When an isolated sheet of GeBiSbTe4 is calculated with GGA-PBE (remark: doubtful), the ionization potential (IP) is 5.04 eV.
When an isolated sheet of titanium disulphide (fixed HfS2 cell) is calculated with GGA-PBEsol, the ionization potential (IP) is 6.33 eV.
When an isolated sheet of Zr3SSe5 (fixed Pt3SSe5 cell) is calculated with HSE06 hybrid DFT, the ionization potential (IP) is 6.03 eV.
We ran GGA-PBE on an isolated sheet of tungsten molybdenum oxide WMoO6 (remark: doubtful) and found that its ionization potential (IP) is 8.14 eV.
We ran r2SCAN+rVV10 on a sheet of GeSc2Se4 (+0.75% biaxial strain in its plane) (remark: doubtful) and found that its ionization potential (IP) is 5.19 eV.
When an isolated sheet of Bi4Te3Se3 (+1.5% in-plane biaxial strain) is calculated with GGA-PBE, the ionization potential (IP) is 5.70 eV.
We ran GGA-PBEsol on an isolated sheet of Ga4TeSSe2 (remark: doubtful) and found that its ionization potential (IP) is 5.53 eV.
When an isolated sheet of SnGeSe2 is calculated with PBE0@PBE (remark: doubtful), the ionization potential (IP) is 4.63 eV.
We ran GGA-PBEsol on an isolated sheet of vanadium(IV) selenide (+1% in-plane biaxial strain) and found that its ionization potential (IP) is 5.57 eV.
We ran LDA+U on an isolated sheet of yttrium trichloride and found that its ionization potential (IP) is 8.48 eV.
When a sheet of WMoSTe3 is calculated with GGA-PBEsol (remark: doubtful), the ionization potential (IP) is 4.74 eV.
When a sheet of TiSn2S6 is calculated with HSE06 hybrid DFT, the ionization potential (IP) is 7.04 eV.
We ran GGA-PBE on an isolated sheet of molybdenum(IV) telluride (+4.8% uniaxial strain along the shortest lattice vector, other dimensions fixed) and found that its ionization potential (IP) is 4.90 eV.
We ran HSE06@PBE on an isolated sheet of tin hafnium sulfide SnHfS4 and found that its ionization potential (IP) is 7.13 eV.
We ran GGA-PBE on an isolated sheet of Sn2STe (+2% in-plane biaxial strain) and found that its ionization potential (IP) is 4.31 eV.
When a sheet of BiSbSeTe2 (+1.5% biaxial strain in its plane) is calculated with WC (remark: doubtful), the ionization potential (IP) is 5.15 eV.